{"compound": "KNa₂NpO₅", "space_group": "Immm", "method": "r2SCAN shifted to the HSE06 gap", "refractive index at long wavelengths": 1.86, "electronic permittivity": 3.46, "refractive index at 589 nm": 1.92, "birefringence at long wavelengths": 0.054, "birefringence at 589 nm": 0.041, "Abbe number": 20}
{"compound": "La₂MgCu₄Si₃", "space_group": "P4̄m2", "method": "r²SCAN", "absorption of a small sphere in water (400 to 700 nm) [μm²/μm³]": 16, "absorption of a small sphere in water (700 to 1350 nm) [μm²/μm³]": 7.3}
{"compound": "CuMnI₄", "space_group": "I4̄", "method": "r2SCAN+U+rVV10", "magnetic moment [μB per atom]": 0.67}
{"compound": "OsO₂F₃", "space_group": "Pc", "method": "r2SCAN+rVV10", "elastic constant (C11) [GPa]": 38.0, "elastic constant (C12) [GPa]": 8.8, "elastic constant (C13) [GPa]": 18.4, "elastic constant (C22) [GPa]": 42.2, "elastic constant (C23) [GPa]": 18.2, "elastic constant (C33) [GPa]": 38.7}
{"compound": "Ni₂IrCu₂Zn₂", "space_group": "C2/m", "method": "r²SCAN", "volume [Å³ per atom]": 12.1}
{"compound": "Y₃NiRh₂", "space_group": "P4/mmm", "method": "r²SCAN", "width of hyperbolic range [eV]": 0.00, "mean interband ε2 from 800 to 2500 nm": 34}
{"compound": "SrCa₂F", "space_group": "Fd3̄m", "method": "r2SCAN+rVV10", "field gradient Vzz (Sr) [×10²¹ V/m²]": 0.00, "field gradient Vzz (Ca) [×10²¹ V/m²]": -4.30, "field gradient's asymmetry (Ca)": 0.00, "quadrupole coupling size (Ca) [MHz]": 4.24, "highest NQR line (Ca) [MHz]": 0.909, "field gradient Vzz (F) [×10²¹ V/m²]": 0.00}
{"compound": "Ag₂InAsSe₄", "space_group": "P1", "method": "r2SCAN+rVV10", "elastic constant (C24) [GPa]": -3.2, "elastic constant (C25) [GPa]": 3.0, "elastic constant (C26) [GPa]": 2.4, "elastic constant (C34) [GPa]": -0.9, "elastic constant (C35) [GPa]": 2.1, "elastic constant (C36) [GPa]": 2.7}
{"compound": "C25H31O2Rh", "space_group": "P1", "method": "r2SCAN+rVV10", "electron density of states mass [m_e]": 18, "effective density of conduction states at 300 K [per cm³]": 1.9e+21, "distance to the next conduction band [eV]": 0.92, "hole density of states mass [m_e]": 24, "effective density of valence states at 300 K [per cm³]": 2.9e+21, "distance to the next valence band [eV]": 0.54}
{"compound": "Rb₂La₂PaSe₆", "space_group": "C2/m", "method": "HSE06", "theoretical band gap [eV]": 2.20}
{"compound": "ZnAl", "space_group": "Cm", "method": "r²SCAN", "elastic constant (C46) [GPa]": -8.2}
{"compound": "KNpTaO₆", "space_group": "Imma", "method": "r2SCAN+U", "nearest neighbours (Ta–O) [Å]": 1.95, "nearest neighbours (Np–O) [Å]": 2.04, "nearest neighbours (K–O) [Å]": 2.88}